DFT results

Crystal	Symmetry	System	Method	Remark	Result
InGaAl2N4	P-42c	-	DSH	-	computed widest gap near the Fermi level 3.842 eV; computed gap between filled and empty levels 3.842 eV
MgLu2B6	P6/mmm	-	HSE03	-	computed band gap 0.0 eV
Mn3GaC	R-3m	Si replacing Ga, 1 in 7	DFT (r2SCAN)	-	lattice constant a 5.604 Å; lattice constant c 6.861 Å; mean distance from the doped site to its 12 nearest neighbours 2.758 Å; change in volume per atom -0.729 %
CaMg2PBi	P3m1	-	RS-DDH	doubtful: the step to a band edge, which was taken from another method's bands, may not hold here	computed widest gap near the Fermi level 1.088 eV; computed gap between filled and empty levels 1.088 eV
RbSnSe2S	P-1	Cl replacing Se (5-fold site), 1 in 12	PBEsol+D3(BJ)	doubtful: it includes the strain energy of another functional's geometry	substitution energy -0.5 eV
scheelite-type lutetium vanadate	I4_1/a	La replacing vanadium, 12.5% La	r2SCAN+D3(BJ)-ATM	doubtful: the cell's symmetry or starting geometry may have kept it from a lower structure	largest spin moment on one atom 0.340 μB
ScBi2S4Cl	C2/m	(010) slab, 9.8 Å film	vdW-DF-cx	-	computed smallest direct gap 0.872 eV
Ca3FeN3	Cmcm	(001) slab, 12.4 Å film	PET-OMat-S (machine-learned potential)	-	surface energy 0.7 J/m²